Simulation summary

Q: What does HSE06 + SOC give for holes in BiSb3Te3S3 (Cm)?
A: The thermopower at 600 K for a doping level of 1e+18 cm⁻³ is 252 uV/K, the thermopower at 600 K for a doping level of 1e+19 cm⁻³ is 202 uV/K and the thermopower at 600 K for a doping level of 1e+20 cm⁻³ is 118 uV/K.

Task: estimate the r2SCAN + SOC result for electrons in HgZnSe2 (Pmn21) (remark: The undoped crystal's own electrons and holes change the coefficient by 10 μV/K or more up to 10¹⁸ per cm³ at 600 K and up to 10¹⁸ at 900 K, and the second set's often at heavier doping and lower temperature too. Those values hang on the gap, and on giving electrons and holes the same relaxation time. r2SCAN usually makes a gap too narrow. HSE06 gives these bands a gap of 0.81 eV).
Answer: thermopower at 600 K for a doping level of 1e+18 cm⁻³ -220 uV/K and thermopower at 600 K for a doping level of 1e+19 cm⁻³ -94 uV/K

Task: estimate the r2SCAN + SOC result for hole carriers in beta-CaSiO3 (P-1, no. 2) (remark: The holes are so heavy that they may hop rather than move in bands, which the calculation assumes).
Answer: thermopower at 600 K for a doping level of 1e+18 cm⁻³ 798 uV/K, thermopower at 600 K for a doping level of 1e+19 cm⁻³ 600 uV/K, thermopower at 600 K for a doping level of 1e+20 cm⁻³ 402 uV/K and thermopower at 600 K for a doping level of 1e+21 cm⁻³ 206 uV/K

Q: What does HSE06 + SOC give for conduction electrons in monoclinic SrBiO3?
A: The thermopower at 600 K for a doping level of 1e+18 cm⁻³ is -478 uV/K, the thermopower at 600 K for a doping level of 1e+19 cm⁻³ is -286 uV/K, the thermopower at 600 K for a doping level of 1e+20 cm⁻³ is -140 uV/K and the thermopower at 600 K for a doping level of 1e+21 cm⁻³ is -63 uV/K.

Task: estimate the HSE06 + SOC result for conduction electrons in Zn(HSeO3)2·2H2O (P2_1/c, no. 14).
Answer: thermopower at 600 K for a doping level of 1e+18 cm⁻³ -708 uV/K, thermopower at 600 K for a doping level of 1e+19 cm⁻³ -510 uV/K, thermopower at 600 K for a doping level of 1e+20 cm⁻³ -314 uV/K and thermopower at 600 K for a doping level of 1e+21 cm⁻³ -132 uV/K

Q: What does HSE06 + SOC give for conduction electrons in LiYS2 (R-3m, no. 166)?
A: The thermopower at 600 K for a doping level of 1e+18 cm⁻³ is -604 uV/K, the thermopower at 600 K for a doping level of 1e+19 cm⁻³ is -407 uV/K, the thermopower at 600 K for a doping level of 1e+20 cm⁻³ is -216 uV/K and the thermopower at 600 K for a doping level of 1e+21 cm⁻³ is -71 uV/K.

Task: estimate the HSE06 + SOC result for conduction electrons in MgZn3W4O16 (P2, no. 3).
Answer: thermopower at 600 K for a doping level of 1e+18 cm⁻³ -663 uV/K, thermopower at 600 K for a doping level of 1e+19 cm⁻³ -465 uV/K, thermopower at 600 K for a doping level of 1e+20 cm⁻³ -272 uV/K and thermopower at 600 K for a doping level of 1e+21 cm⁻³ -109 uV/K

Task: estimate the HSE06 + SOC result for conduction electrons in KNbF6 (P4_2/mcm, no. 132) (remark: The electrons are so heavy that they may hop rather than move in bands, which the calculation assumes).
Answer: thermopower at 600 K for a doping level of 1e+18 cm⁻³ -877 uV/K, thermopower at 600 K for a doping level of 1e+19 cm⁻³ -678 uV/K, thermopower at 600 K for a doping level of 1e+20 cm⁻³ -480 uV/K and thermopower at 600 K for a doping level of 1e+21 cm⁻³ -279 uV/K